Computed values

bare Co(0001) versus amorphous SiO2 with 4.1 OH per nm², initial uptake of Co(CO)3(NO) with no inhibitor, precursor at 10 Pa
functional: transition-state theory on rev-vdW-DF2//r²SCAN+rVV10 (no better than guessing on published processes)
remark: this method missed its lab check on sticking probabilities; first steps on ideal surfaces, not a film's selectivity; one patch of a glass that a learned potential made; the slab has a lower form; this approach missed its lab check on selectivity; uptake on Co(0001) may be too high
log10 uptake rate on Co(0001) minus log10 uptake rate on SiO2 at 150 °C: 15.1
log10 uptake rate on Co(0001) minus log10 uptake rate on SiO2 at 250 °C: 12.9
log10 uptake rate on Co(0001) minus log10 uptake rate on SiO2 at 350 °C: 11.3